Within PBEsol ΔSCF on r2SCAN geometries, the Rh_i defect in α-Al2O3 (charge +3, atom: Al with 6 O at 1.86 to 1.91 Å, 1 Rh at 2.25 Å and 1 Al at 2.30 Å, part of the defect) (remark: such values missed their lab check, which had only other elements) is found to have an Al 2p core-electron binding energy shift (ΔCEBE) relative to the pristine lattice of 1.45 eV.